Simulation summary

otherwise H-covered Si(001)-2×1, band of the bend of GeH bonded to Ge and two Si (the higher in wavenumber of 2 such; one mode per cell) at the reacting site after the step H2O(g) → OH* + H* (at the two atoms of one dimer (bare Ge and bare Ge)), 2.4 nm² cell by DFT-PBEsol (remark: not checked against measurements; the product may have lower forms; rough, from few k-points) -> absolute IR intensity A per cell (E ∥ surface, both directions summed) 400 km/mol
(101) surface of α-cristobalite SiO2 with 4.9 Q³ silanols/nm², band of the antisymmetric Si-O stretch of O bonded to C and Si (mixed with the skeletal bend at Si bonded to C and three O; one mode per cell) at the reacting site after the step O-H* + Si(nPr)(OMe)3 → O-Si(nPr)(OMe)2* + MeOH, cell area 1.6 nm² by DFT-PBEsol (remark: not checked against measurements; the product may have lower forms; rough, from few k-points) -> absolute IR intensity A per cell (E ∥ surface, both directions summed) 95 km/mol